Computed values

An O atom (bonded to 1 In and 2 Ga; 3.10 Å from the defect) at an O vacancy (charge +2; the missing O was bonded to 3 Ga; nearest metals Ga at 2.2 Å, Ga at 2.2 Å, Ga at 2.8 Å, Ga at 2.9 Å and Ga at 3.5 Å) in a-InGaO (In:Ga = 1:1) was studied in HSE06 on r2SCAN geometries (remark: such values missed their lab check; a learned potential made the glass), where its quadrupole coupling C_Q of ¹⁷O equals 6.17 MHz.
Within RPBE, an Mo-site Ti substitution at the coincidence interface joining tetragonal MoSi<sub>2</sub>(110) to Si-terminated 3C-SiC(111) (1 solute per 0.71 nm², 4:9 surface unit cell match, twist angle 0.1°, SiC strain -2% and -2.3%) (remark: not checked against measurements; an idealized interface, with no sites tried inside the SiC) is found to have a segregation energy from a substitutional site in bulk MoSi2 (negative if bound) (most stable site) of -0.82 eV.